DFT results

According to r²SCAN, amorphous 66SnO2-18ZnO-16GeO2 (mol%) (remark: a learned potential made the glass) has an εs of 13.8.